DFT results

AuFrS3Si (space group C2/m, #12) by r²SCAN + SOC -> magnitude of the valence-band spin splitting 0.00 meV, spin-splitting coefficient αVB 0.00 eV Å, conduction-electron spin splitting 0.00 meV, conduction band spin splitting parameter αc 0.00 eV Å
MgO3V (space group Pnma, #62) by r²SCAN+U -> modulus of rigidity 115 GPa, Young's modulus 290 GPa, Poisson ratio 0.26, density 4.30 g/cm³, hydrostatic bulk modulus 195 GPa, universal elastic anisotropy index 0.20
NaZn2(SO3)2(OH)·H2O (space group P-1, #2) by r²SCAN+rVV10 shifted to the HSE06 gap -> photon energy at which the direct absorption coefficient reaches 1 μm⁻¹ 6.35 eV, theoretical energy difference ΔE (absorption onset minus band gap) 0.13 eV, photon energy at which the direct absorption coefficient reaches 10 μm⁻¹ 6.62 eV, direct absorption coefficient at 589 nm 0.00 per μm, ideal solar cell efficiency for a 0.5 μm thick absorber with direct absorption only 0.0 %
AuCuGa (space group Ama2, #40) by r2SCAN (remark: metallic, and in good metals electrons carry most of the heat) -> B/G ratio 5.71, longitudinal sound velocity 3.55 km/s, sound velocity vT (shear mode) 1.34 km/s, Debye velocity 1.52 km/s, Debye temperature 184 K, minimum lattice thermal conductivity 0.57 W/m-K
Ca2NbWO6 (space group P21/c) by r²SCAN+U -> dE_g/dP -10.4 meV/GPa, theoretical band-gap deformation potential dE_g/d ln V 1.83 eV, theoretical hydrostatic deformation potential of the lowest direct gap (dE/d ln V) 1.23 eV, volume scaling exponent of the magnetic moment 0.24, hydrostatic bulk modulus 176 GPa
Cu3Ga8Pd (space group Pm-3m, #221) by r2SCAN -> plasma energy ħω_p 7.21 eV, vF,rms 10.3 ×10⁵ m/s, ρλ 10.2 ×10⁻¹⁶ Ω m²
Br3Cu (space group P-1, #2) by r²SCAN+rVV10 -> E_form -0.25 eV/atom
Na2UO2Se2 (space group C2/m) by r2SCAN -> mh* (12° from c) 1.4 m₀, hole mass along the b-axis 2.3 m₀, mh at 12° to the (100) plane normal 5.6 m₀
Ge3Sr2Zn5 (space group P4mm, #99) by r2SCAN -> mean atomic volume 19.9 Å3/atom
C30H34O8 (space group C2, #5) by r²SCAN+rVV10 shifted to the HSE06 gap -> photon energy at which the direct absorption coefficient reaches 1 μm⁻¹ 5.46 eV, theoretical energy difference ΔE (absorption onset minus band gap) 0.05 eV, photon energy at which the direct absorption coefficient reaches 10 μm⁻¹ 5.51 eV, direct absorption coefficient at 589 nm 0.00 per μm, ideal solar cell efficiency for a 0.5 μm thick absorber with direct absorption only 0.0 %
LaScMgIn (space group F-43m) by r2SCAN -> 400–700 nm absorption cross section per volume of a sphere in water in the small-particle limit 15 μm²/μm³, 700–1350 nm absorption cross section per volume of a sphere in water in the small-particle limit 4.4 μm²/μm³
Ir2MgTi2 (space group P4/mbm, #127) by r2SCAN -> average QTAIM atomic volume of Mg 7.0 Å3, average QTAIM atomic volume of Ti 9.7 Å3, average QTAIM atomic volume of Ir 27.6 Å3
Hf3N (space group R-3c) by r2SCAN -> average QTAIM atomic volume of Hf 19.2 Å3, average QTAIM atomic volume of N 11.6 Å3
LaPd2Zn2 (space group I4/mmm, #139) by r2SCAN -> reflectance at 450 nm 50 %, reflectance at 550 nm 50 %, reflectance at 633 nm 56 %, reflectance at 650 nm 59 %
Sr2MgAu (space group Amm2) by r2SCAN -> Re(ε) at 633 nm -9.2, imaginary part of the dielectric constant at a wavelength of 633 nm 6.4
MoPt2 (space group I4/mmm, #139) by r2SCAN -> average QTAIM atomic volume of Mo 12.4 Å3, average QTAIM atomic volume of Pt 16.6 Å3
Mn4ScTa (space group R3m, #160) by r2SCAN -> magnetic moment 0.69 μB/atom
Cu5La2Pd5 (space group Pmmm, #47) by r2SCAN -> plasma energy ħω_p 4.20 eV, vF,rms 5.56 ×10⁵ m/s, ρλ 16.3 ×10⁻¹⁶ Ω m², lowest Drude plasma frequency 3.20 eV, maximum Drude plasma frequency 5.58 eV, product of bulk resistivity and mean free path (ρ0λ) along the optimal axis 9.75 ×10⁻¹⁶ Ω m²
Mg2PaSe6Tl3 (space group C2/m, #12) by r²SCAN+rVV10 shifted to the HSE06 gap -> refractive index n (λ → ∞) 2.80, ion-clamped dielectric constant 7.82, refractive index at 589 nm 3.11, birefringence Δn at long wavelengths 0.190, Δn at 589 nm 0.252, photon energy at which the direct absorption coefficient reaches 1 μm⁻¹ 2.60 eV
Co2IrMo (space group Cmcm, #63) by r2SCAN -> E_form -0.09 eV/atom
ordered NaSr0.5Ca0.5Cl3 (space group R3, #146) by r²SCAN+rVV10 -> dNN(Na–Cl) 2.71 Å, dNN(Ca–Cl) 2.72 Å, dNN(Sr–Cl) 2.85 Å
HfNbSi (space group P4/nmm) by r2SCAN -> interband imaginary permittivity ε″ at 0.5 eV 38, interband imaginary permittivity ε″ at 0.75 eV 39, interband imaginary permittivity ε″ at 1 eV 34, interband imaginary permittivity ε″ at 1.25 eV 33, interband imaginary permittivity ε″ at 1.5 eV 27, interband imaginary permittivity ε″ at 2 eV 20
Ag2CdSSiTe3 (space group Cm, #8) by r²SCAN+rVV10 -> centroid of the occupied Te 5s PDOS (E_VBM = 0) -11.41 eV, 5p-projected electron count per Te site in the occupied bands 4.6, centroid of the occupied Te 5p PDOS (E_VBM = 0) -2.80 eV, 3p-projected electron count per S site in the occupied bands 4.8, centroid of the occupied S 3p PDOS (E_VBM = 0) -3.91 eV
AlFeLi4O6 (space group C2, #5) by r²SCAN+U -> dNN(Fe–O) 1.86 Å, dNN(Al–O) 1.89 Å, dNN(Li–O) 1.98 Å
LaRh3Sb (space group Imma) by r2SCAN -> dNN(Rh–Sb) 2.63 Å, dNN(La–Rh) 2.77 Å
ISrTeTl (space group R3m, #160) by r²SCAN+rVV10 -> electron band mass 1.40 m₀
AlF4Na (space group P21/c, #14) by r2SCAN -> electron effective mass along a direction 17° from the reciprocal axis c* 0.56 m₀, effective electron mass m*e (⊥ to that direction) 0.57 m₀
C26H24Cl6Ga2P2 (space group P-1, #2) by r²SCAN+rVV10 -> conduction-band effective mass at 2° from [10−1] 1.9 m₀, effective electron mass along a direction 13° from [010] 9.8 m₀, conduction-band effective mass at 20° from [1−11] 36 m₀
Sr2Cr2F10·H2O (space group Cmce, #64) by r²SCAN+U -> theoretical VBM–CBM gap 3.44 eV
CsF7Tl2 (space group Cmmm, #65) by r2SCAN -> effective hole mass parallel to a 4.2 m₀, hole mass along the b-axis 7.6 m₀, mh* (∥ c) 10 m₀
Cs2EuF5 (space group C2/m, #12) by r2SCAN -> mean atomic volume 21.8 Å3/atom
Al2O7Sb2Tl2 (space group P-3m1, #164) by r2SCAN -> B/G ratio 2.35, longitudinal sound velocity 3.72 km/s, sound velocity vT (shear mode) 1.94 km/s, Debye velocity 2.17 km/s, Debye temperature 246 K, minimum lattice thermal conductivity 0.62 W/m-K